Calculated properties

| Formula | Space group | Case | Method | Remark | Total spin magnetic moment of the cell [Bohr magnetons] | Maximum spin magnetic moment on a single atom [Bohr magnetons] |
|---|---|---|---|---|---|---|
| monoclinic potassium tantalum niobium oxide (K₂TaNbO₆) | Pm | neutral O monovacancy (VO) (site 5 of 5), 30-atom cell | BLYP | doubtful | 0.116 | 0.039 |
| ScInAl2O6 | R3 | neutral In vacancy, 40-atom cell | DFT (PBEsol) | - | 2.999 | 0.406 |
| filled skutterudite Fe₄Sb₁₂Sr | - | Ru substitutional on Fe (RuFe), 12.5% Ru | DFT (PBE) | - | 3.764 | 0.704 |
| monoclinic GeN₈Si₄Sn | Pm | C substitutional on N (CN) (site 3 of 8), 1 in 16 | SCAN | - | 1 | 0.393 |
| GaAl2F9 | Cmmm | S substituting for F (site 4 of 4), 1 in 18 | rSCAN | - | 1 | 0.566 |
| monoclinic scandium gallium oxide (ScGa₃O₆) | Cm | neutral Ga monovacancy (VGa) (site 1 of 3), 30-atom cell | DFT (PBE) | - | 3 | 0.637 |
| buetschliite (C₂CaK₂O₆) | - | neutral K monovacancy (VK), 33-atom cell | PBE+D4 | doubtful: the moment doesn't fit the electron count, so bands are partly filled on this k-mesh | 0.779 | 0.060 |
| monoclinic Al₄As₃GaSb₂ | Cm | Sn substitutional on Sb (SnSb) (site 1 of 2), 1 in 6 | DFT (r2SCAN) | doubtful: the moment doesn't fit the electron count, so bands are partly filled on this k-mesh | 0.566 | 0.079 |